With SevenNet-l3i5 (machine-learned potential), we obtain for Cd2Hg2STe3 (R3m, rhombohedral) an elastic constant C44 of 10.87 GPa, a Poisson's ratio (Hill average) of 0.345, a longitudinal speed of sound in a polycrystal of 2.835 km/s, a transverse speed of sound in a polycrystal of 1.379 km/s and an elastic Debye temperature of 142.2 K.
With PET-OMat-S (machine-learned potential), we obtain for HgMg3Se3Te (P3m1, trigonal) an elastic constant C44 of 12.64 GPa, a Poisson's ratio (Hill average) of 0.350, a longitudinal speed of sound in a polycrystal of 3.607 km/s, a transverse speed of sound in a polycrystal of 1.733 km/s and an elastic Debye temperature of 188.0 K.
Calculations on the Ba-In compound Ba5In (P4/mmm, tetragonal) with PET-OMat-S (machine-learned potential) yield an elastic constant C44 of 8.68 GPa, a Poisson's ratio (Hill average) of 0.210, a longitudinal speed of sound in a polycrystal of 2.256 km/s, a transverse speed of sound in a polycrystal of 1.367 km/s and an elastic Debye temperature of 117.5 K.
With DFT (PBEsol), we obtain for body-centered cubic Li an elastic constant C44 of 10.69 GPa and a Poisson's ratio (Hill average) of 0.360. Experiment gives it a C44 of 10.8 GPa (bcc, single crystal, 78 K, adiabatic) and a Poisson's ratio of 0.359 (bcc).
Calculations on strontium ruthenium platinum oxide (Sr8RuPtO12) (R-3, rhombohedral) with MACE-MPA-0 (machine-learned potential) yield an elastic constant C44 of 44.15 GPa, a Poisson's ratio (Hill average) of 0.292, a longitudinal speed of sound in a polycrystal of 5.091 km/s, a transverse speed of sound in a polycrystal of 2.761 km/s and an elastic Debye temperature of 369.4 K.
With PET-MAD-S 1.6 (machine-learned potential), we obtain for Mg5ZnS2Te4 (P3m1, trigonal) an elastic constant C44 of 12.43 GPa, a Poisson's ratio (Hill average) of 0.333, a longitudinal speed of sound in a polycrystal of 4.180 km/s, a transverse speed of sound in a polycrystal of 2.092 km/s and an elastic Debye temperature of 227.7 K.
Calculations on RePd2Co (I4/mmm) with PET-OMat-S (machine-learned potential) yield an elastic constant C44 of 137.8 GPa, a Poisson's ratio (Hill average) of 0.301, a longitudinal speed of sound in a polycrystal of 5.101 km/s, a transverse speed of sound in a polycrystal of 2.719 km/s and an elastic Debye temperature of 376.7 K.
Calculations on lutetium silver oxide (LuAg2O4) (I41/a, tetragonal) with MACE-MPA-0 (machine-learned potential) yield an elastic constant C44 of 47.45 GPa, a Poisson's ratio (Hill average) of 0.335, a longitudinal speed of sound in a polycrystal of 5.101 km/s, a transverse speed of sound in a polycrystal of 2.540 km/s and an elastic Debye temperature of 367.5 K.
Calculations on chromium titanium zirconium nitride (CrTi5ZrN7) (R3m, rhombohedral) with PET-OMat-S (machine-learned potential) yield an elastic constant C44 of 166.8 GPa, a Poisson's ratio (Hill average) of 0.258, a longitudinal speed of sound in a polycrystal of 8.867 km/s, a transverse speed of sound in a polycrystal of 5.062 km/s and an elastic Debye temperature of 781.5 K.
Calculations on TaNbSe8 (P422) with PET-OMat-S (machine-learned potential) yield an elastic constant C44 of 28.94 GPa, a Poisson's ratio (Hill average) of 0.230, a longitudinal speed of sound in a polycrystal of 3.805 km/s, a transverse speed of sound in a polycrystal of 2.254 km/s and an elastic Debye temperature of 261.9 K.
With PET-OMAD-S (machine-learned potential), we obtain for lithium aluminum carbide (LiAlC) (P63/mmc, hexagonal) an elastic constant C44 of 41.18 GPa, a Poisson's ratio (Hill average) of 0.237, a longitudinal speed of sound in a polycrystal of 7.970 km/s, a transverse speed of sound in a polycrystal of 4.676 km/s and an elastic Debye temperature of 678.0 K.
With PET-OMat-S (machine-learned potential), we obtain for the Pt-Ni-Au compound PtNi6Au (P4/mmm, tetragonal) an elastic constant C44 of 103.8 GPa, a Poisson's ratio (Hill average) of 0.326, a longitudinal speed of sound in a polycrystal of 4.915 km/s, a transverse speed of sound in a polycrystal of 2.496 km/s and an elastic Debye temperature of 360.4 K.